First-principles data

formula, symmetry, system, theory, remark, result
Ge₂H₆O₂S, "Cmcm, No. 63", under uniaxial strain of -0.75% in the [010] direction, HSE06+D3, -, mean atomic volume 14.4 Å³ per atom
Ni₃Cd₄, "R3̄m, No. 166", -, MACE-MPA-0 (machine-learned potential), -, G_VRH 16.85 GPa; Young's modulus (Voigt–Reuss–Hill average) 46.74 GPa; elastic tensor component C11 90.45 GPa; elastic tensor component C12 64.34 GPa; elastic tensor component C13 56.80 GPa; elastic tensor component C33 85.91 GPa
cubic perovskite BaNpO₃, -, -, PBEsol+U, doubtful, electronic DOS in a window of about ±0.2 eV centered on the Fermi energy 0.701 states/eV per atom; DOS spin polarization near E_F 100 %; G_VRH 43.99 GPa; Young's modulus (Voigt–Reuss–Hill average) 117.4 GPa; elastic tensor component C11 187.1 GPa; elastic tensor component C12 83.35 GPa
Sr₂FeNbO₆, "C2/m, No. 12", -, SOGGA, not the ground state, mean atomic volume 12.3 Å³ per atom
Cs₃ClBr₂, "P3̄m1, No. 164", -, TPSS, -, conduction-band effective mass 0.41 mₑ
CdB₂O₄, "I4/m, No. 87", under uniaxial strain of -3.6% in the [001] direction, GLLB-SC, -, directional harmonic mean hole mass ⟨1/m_h*⟩⁻¹ 1.607 mₑ
Nb3Se2, I4/mmm, +3% biaxial strain in the (001) plane, r2SCAN+D3(BJ), -, electronic DOS in a window of about ±0.2 eV centered on the Fermi energy 0.452 states/eV per atom; strain energy 37.56 meV atom⁻¹; mean in-plane stress σ_∥ (positive = tensile) 10.19 GPa
FeSbSe, "P2₁/c, No. 14", (001)-plane biaxial strain: -2.4%, PET-OMat-S (machine-learned potential), -, strain energy 20.54 meV atom⁻¹; mean in-plane stress σ_∥ (positive = tensile) -7.781 GPa